Calculations on NiV2(NH3)2O6 [Pnma] with r2SCAN+U yield an electric field gradient V_zz at Ni of -9.05 ×10²¹ V/m², a nickel electric field gradient (EFG) asymmetry parameter of 0.01, an abs(C_Q) for Ni of 35.5 MHz, a highest NQR transition frequency for Ni of 17.7 MHz, an electric field gradient V_zz at V of 4.71 ×10²¹ V/m² and a vanadium electric field gradient (EFG) asymmetry parameter of 0.93.

With DFT-r2SCAN, we obtain for YBiO3 [C2/c] an electric field gradient V_zz at Bi of -52.8 ×10²¹ V/m², a bismuth electric field gradient (EFG) asymmetry parameter of 0.47, an abs(C_Q) for Bi of 539 MHz and a highest NQR transition frequency for Bi of 88.2 MHz.

Calculations on Li2PbP2O7 [R32] with r2SCAN shifted to the HSE06 gap yield a threshold energy for direct absorption of 1 per micrometer of 6.03 eV, a computed absorption edge offset above E_g of 0.10 eV, a threshold energy for direct absorption of 10 per micrometer of 6.28 eV, an α at 589 nm (direct transitions only) of 0.00 per μm and an ideal PCE at 0.5 μm absorber thickness (direct transitions only) of 0.0 %.

With DFT-HSE06, we obtain for Cs4OCl2 [C2/m] a computed band gap of 2.89 eV.

Calculations on SrMnFeP2 [I-4m2] with DFT-r2SCAN yield a DOS at the Fermi level of 0.29 per eV per atom.

Calculations on MgMnCu4In2 [P4/mmm] with DFT-r2SCAN yield a ΔH_f of -0.07 eV/atom.

With r2SCAN+rVV10, we obtain for Ba6Zn6ZrS14 [I4/mcm] a 5p orbital population per Ba atom (occupied states) of 6.0, a centroid of the occupied Ba 5p PDOS (E_VBM = 0) of -12.18 eV, a 3d orbital population per Zn atom (occupied states) of 10, a centroid of the occupied Zn 3d PDOS (E_VBM = 0) of -6.32 eV, a 4d orbital population per Zr atom (occupied states) of 2.7 and a 3p orbital population per S atom (occupied states) of 5.3.

With DFT-r2SCAN, we obtain for Ba2CaTeO6 [Fm-3m] a valence-band separation E_v1 − E_v2 of 0.00 eV.